{"formula": "Y2TeO6(10-11) surface", "sg": "R-3", "case": "slab thickness = 9.8 Å", "xc": "PBEsol", "mean NN distance [Å]": 1.967, "z_max − z_min of the slab's atomic positions [Å]": 8.318, "shortest interatomic distance d_min [Å]": 1.882}
{"formula": "CaNi2Ge2", "sg": "I4/mmm", "case": "(100) surface, 6.1 Å film", "xc": "PBEsol", "mean NN distance [Å]": 2.424, "z_max − z_min of the slab's atomic positions [Å]": 4.265, "shortest interatomic distance d_min [Å]": 2.236}
{"formula": "HfSnO4(010) surface", "sg": "Cmmm", "case": "slab thickness = 3.4 Å", "xc": "PBEsol", "mean NN distance [Å]": 2.036, "z_max − z_min of the slab's atomic positions [Å]": 2.597, "shortest interatomic distance d_min [Å]": 2.013}
{"formula": "WGeSi(110) surface", "sg": "I4mm", "case": "slab thickness = 4.6 Å", "xc": "PBE", "mean NN distance [Å]": 2.542, "z_max − z_min of the slab's atomic positions [Å]": 3.032, "shortest interatomic distance d_min [Å]": 2.492}
{"formula": "K4ZnP2(11-20) surface", "sg": "R-3m", "case": "slab thickness = 11.2 Å", "xc": "PBEsol", "mean NN distance [Å]": 2.747, "z_max − z_min of the slab's atomic positions [Å]": 8.502, "shortest interatomic distance d_min [Å]": 2.193}
{"formula": "Si2CGe(11-20) surface", "sg": "R3m", "case": "slab thickness = 5.0 Å", "xc": "LDA", "mean NN distance [Å]": 1.983, "z_max − z_min of the slab's atomic positions [Å]": 4.643, "shortest interatomic distance d_min [Å]": 1.792}
{"formula": "WRuO4(100) surface", "sg": "Cmmm", "case": "slab thickness = 13.6 Å", "xc": "PBE", "mean NN distance [Å]": 1.920, "z_max − z_min of the slab's atomic positions [Å]": 13.46, "shortest interatomic distance d_min [Å]": 1.786}
{"formula": "PbSiAsSb", "sg": "R3m", "case": "sheet, number of layers: 2", "xc": "rev-vdW-DF2", "mean NN distance [Å]": 2.533, "thickness excluding van der Waals radii [Å]": 14.11, "mean interlayer d-spacing [Å]": 9.164}